{"compound": "MoSTe", "space_group": "P-3m1", "system": "2D form, 1 layer", "method": "DFT-LDA", "cleavage energy E_cl [J/m^2]": 0.23}
{"compound": "hafnium tantalum selenide (HfTaSe4)", "space_group": "C2/m", "system": "2D form, 2 layers", "method": "DFT-LDA", "cleavage energy E_cl [J/m^2]": 0.35}
{"compound": "BiSbBr6", "space_group": "R3", "system": "2D form, 2 layers", "method": "PBE+D3(BJ)", "cleavage energy E_cl [J/m^2]": 0.19}
{"compound": "LiCuHf2Se5", "space_group": "Cmcm", "system": "sheet, 1 layer", "method": "PBE+D3(BJ)", "cleavage energy E_cl [J/m^2]": 0.54}
{"compound": "CdCl2-type cobalt chloride", "system": "2D form, 3 layers", "method": "DFT-LDA", "cleavage energy E_cl [J/m^2]": 0.24}
{"compound": "NbSeTe", "space_group": "P-3m1", "system": "sheet, 5 layers", "method": "PBE+D3(BJ)", "cleavage energy E_cl [J/m^2]": 0.62}
{"compound": "antimony trisulfide", "space_group": "C2/m", "system": "2D form, 1 layer", "method": "PET-OMat-S+D3(BJ) (machine-learned potential)", "cleavage energy E_cl [J/m^2]": 0.30}
{"compound": "iron selenide", "space_group": "P4/nmm", "system": "2D form, 4 layers", "method": "rev-vdW-DF2", "remark": "doubtful", "cleavage energy E_cl [J/m^2]": 0.39}
{"compound": "WSSe", "space_group": "R3m", "system": "2D form, 4 layers", "method": "DFT-LDA", "cleavage energy E_cl [J/m^2]": 0.27}
{"compound": "bismuth telluride", "space_group": "R-3m", "system": "2D form, 3 layers", "method": "PBE+D3(BJ)", "cleavage energy E_cl [J/m^2]": 0.45}
{"compound": "boron phosphide", "space_group": "P6_3/mmc", "system": "2D form, 3 layers", "method": "DFT-LDA", "cleavage energy E_cl [J/m^2]": 0.17}
{"compound": "SnSSe", "space_group": "P3m1", "system": "2D form, 5 layers", "method": "PET-OMat-S+D3(BJ) (machine-learned potential)", "cleavage energy E_cl [J/m^2]": 0.36}
{"compound": "indium gallium selenide (InGaSe2)", "space_group": "P6_3mc", "system": "2D form, 1 layer", "method": "PBE+D3(BJ)", "cleavage energy E_cl [J/m^2]": 0.30}
{"compound": "Sb2AsClBr2", "space_group": "Pmn2_1", "system": "2D form, 2 layers", "method": "MACE-MPA-0+D3(BJ) (machine-learned potential)", "remark": "doubtful: the cells may differ in a second way, such as a distortion that only some of them made, so their differences needn't come from the stated change", "cleavage energy E_cl [J/m^2]": -0.38}
{"compound": "C", "space_group": "R-3m", "system": "sheet, 1 layer", "method": "DFT-LDA", "cleavage energy E_cl [J/m^2]": 0.18}
{"compound": "hafnium nitride chloride", "space_group": "Pmmn", "system": "2D form, 1 layer", "method": "PBE+D3(BJ)", "cleavage energy E_cl [J/m^2]": 0.24}